[optB86b-vdW] Ba2Ni2Ga (R-3m): net magnetic moment μ = 0.00 μB per atom